## monoclinic Bi<sub>3</sub>Te<sub>2</sub>S<sub>2</sub> (No. 12)
PET-MAD-S 1.6 (machine-learned potential) results
remark: doubtful: it relaxed to a cell whose proportions differ from the given one's by over 8%
atomic volume: 33.6 Å3/atom